Formula; Space group; Theory; Result
HfRh5; Cmmm; DFT (r2SCAN); "second-order elastic constant C11 369 GPa; second-order elastic constant C12 192 GPa; second-order elastic constant C13 192 GPa; second-order elastic constant C22 365 GPa; second-order elastic constant C23 182 GPa; second-order elastic constant C33 370 GPa"
TiMnRu2; Fm-3m; DFT (r2SCAN); "second-order elastic constant C11 338 GPa; second-order elastic constant C12 150 GPa; second-order elastic constant C44 114 GPa"